Formula	Space group	Case	Method	Result
TiSiGe	F222	-	DFT-PBEsol	density of states within about 0.4 eV of the Fermi level 0.354 states/eV per atom
MgMo₄Al	C2/m	neutral antisite Al on the Mg sublattice (Al_Mg), simulation box of 36 atoms	DFT-PBE	density of states within about 0.4 eV of the Fermi level 0.723 states/eV per atom
NaCu₄S₂O₂	P3m1	-	DFT-PBE	density of states within about 0.4 eV of the Fermi level 0.344 states/eV per atom
MnP-type PdGe	Pnma	(010) surface, 3.6 Å film	DFT-PBEsol	density of states within about 0.4 eV of the Fermi level 0.527 states/eV per atom
HfTiVN₃	P3̄m1	Zr substitutional on Ti (Zr_Ti), doped with 25% zirconium	DFT (LDA)	density of states within about 0.4 eV of the Fermi level 0.526 states/eV per atom
MgNi₂Ga	Fm3̄m	In substitutional on Mg (In_Mg), 1 out of 8	DFT (LDA)	density of states within about 0.4 eV of the Fermi level 0.573 states/eV per atom
TaMoS₂Se₂	P6̄m2	neutral vacancy on the S sublattice (V_S), simulation box of 24 atoms	PBE+D3(BJ)	density of states within about 0.4 eV of the Fermi level 0.525 states/eV per atom
Ti₂Al₅	R3̄m	neutral O interstitial (Oᵢ), simulation box of 28 atoms	optB88-vdW	density of states within about 0.4 eV of the Fermi level 0.647 states/eV per atom
elemental rhodium	Fm3̄m	-	DFT-PBEsol	density of states within about 0.4 eV of the Fermi level 1.339 states/eV per atom
FeIn2S4	I41/amd	Br substituting for S, 1 in 16	DFT-PBEsol	density of states within about 0.4 eV of the Fermi level 0.415 states/eV per atom; spin polarisation near the Fermi level -97.71 %; net spin moment of the cell 15 μB; largest spin moment on one atom 3.000 μB
LaRu₂P₂	I4/mmm	Ag substitutional on Ru (Ag_Ru), doped with 25% silver	DFT-PBE	density of states within about 0.4 eV of the Fermi level 0.690 states/eV per atom
NaAlSi	P4/nmm	Mg substitutional on Na (Mg_Na), doped with 12.5% magnesium	DFT (LDA)	density of states within about 0.4 eV of the Fermi level 0.191 states/eV per atom
Hf₃Nb₃C₅	Cm	B substitutional on C (B_C) (site 1 of 3), doped with 6.67% boron	DFT-PBE	density of states within about 0.4 eV of the Fermi level 0.313 states/eV per atom
ordered Sn₀.₂₅Si₀.₂₅Ge₀.₅	P3m1	vanadium substitutional on Sn, +2% biaxial strain in the (0001) plane, 1/9 doping	DFT (r2SCAN)	density of states within about 0.4 eV of the Fermi level 0.136 states/eV per atom; spin polarisation near the Fermi level 24.60 %; net spin moment of the cell 1.605 μB; largest spin moment on one atom 1.592 μB
B2 TiCo	-	-	DFT-PBE	density of states within about 0.4 eV of the Fermi level 0.938 states/eV per atom; spin polarisation near the Fermi level 32.56 %; largest spin moment on one atom 0.976 μB
NiCuAl₂	P4/mmm	-	DFT-PBE	density of states within about 0.4 eV of the Fermi level 0.236 states/eV per atom